Formula & Symmetry & System & Theory & Work function [eV] \\
\hline
hexagonal PbCuHo & P6_3mc, #186 & (0001) slab, terminated by a half-occupied layer of Ho, with Pb beneath & r²SCAN & 2.81 \\
orthorhombic AlAuNd & Pnma, #62 & (001) slab, Nd-terminated, with Au beneath & r²SCAN & 3.05 \\
cubic AgCu4Dy & F-43m, #216 & (100) slab, terminated by a half-occupied layer of Cu, with Dy beneath & r²SCAN & 3.66 \\
orthorhombic MnCuO3F & Imma, #74 & (011) slab, terminated by 2 O, with Mn beneath & r²SCAN & 7.28 \\
C14 Laves phase Mg2Ba & - & (0001) slab, Ba-terminated, with 3 Mg beneath & r²SCAN & 1.92 \\
half-Heusler SnAuY & - & (311) slab, terminated by a half-occupied layer of Au, with Sn beneath & r²SCAN & 4.11 \\
A15 GaMo3 & - & (110) slab, Mo-terminated, with Mo and Mo beneath & r²SCAN & 3.86 \\
tetragonal Ga2Ir2La & I4/mmm, #139 & (103) slab, Ir-terminated, with Ga beneath & r²SCAN & 4.16 \\
monoclinic Cu3V2O11 & C2/m, #12 & (100) slab, terminated by 2 O, with 4 Cu beneath & r²SCAN & 6.28 \\
cubic Cr4GeTe8 & F-43m, #216 & (111) slab, terminated by a half-occupied layer of Cr, with Ge beneath & r2SCAN+rVV10 & 4.62 \\
orthorhombic Al6Mn & Cmcm, #63 & (110) slab, Al-terminated, with 2 Al beneath & r²SCAN & 4.14 \\
tetragonal Ga4Sr & I4/mmm, #139 & (001) slab, Ga-terminated, with 2 Ga beneath & r²SCAN & 4.11 \\
orthorhombic AlMnCa2O5 & Ima2, #46 & (100) slab, terminated by a half-occupied layer of O, with Mn beneath & r²SCAN & 4.01 \\
orthorhombic IrSnCuS4 & Imma, #74 & (103) slab, terminated by 2 S, with Cu, SnIr2 and 2 S beneath & r²SCAN & 5.04 \\
hexagonal Pb3Zr5O & P6_3/mcm, #193 & (11-22) slab, Zr2Pb-terminated, with 2 Pb beneath & r²SCAN & 3.74 \\
tetragonal SnTaHf & I4/mmm, #139 & (110) slab, terminated by a half-occupied layer of Ta, with HfSn beneath & r²SCAN & 3.92 \\